DFT results

| Formula | Method | Smallest bond length between Al of the adsorbate and Ir of the surface [angstrom] | d_min(Al_ads-Al_surf) [angstrom] | Smallest bond length between F of the adsorbate and Al of the surface [angstrom] | Smallest bond length between H of the adsorbate and Ir of the surface [angstrom] | Al-F bond length of the adsorbed species [angstrom] | max. Al-H bond length (adsorbate) [angstrom] |
|---|---|---|---|---|---|---|---|
| AlH3F on Al/Ir-terminated IrAl(110) | rev-vdW-DF2 | 2.55 | 2.78 | 1.91 | 1.64 | 1.81 | 2.01 |